Simulation summary

| Crystal | Space group | System | Method | Remark | Result |
|---|---|---|---|---|---|
| InAl3N4 | Amm2 | - | DFT (PBEsol) | without LO-TO splitting | highest-frequency Γ mode without LO–TO splitting 734 cm^-1 |
| barium arsenide BaAs3 | C2/m | biaxially strained by +0.8% in the (001) plane | r2SCAN meta-GGA | - | density of states within about 0.2 eV of the Fermi energy 0.048 states/eV per atom; strain energy per atom 0.862 meV per atom; mean in-plane stress (negative in compression) 0.627 GPa |
| barium thallium vanadium oxide Ba2TlVO6 | I4/m | - | DFT (PBEsol) | - | enthalpy of formation -2.3 eV per atom |
| MgSbS2Br | C2/m | - | DFT-LDA | - | cell volume per atom 22 Å3/atom |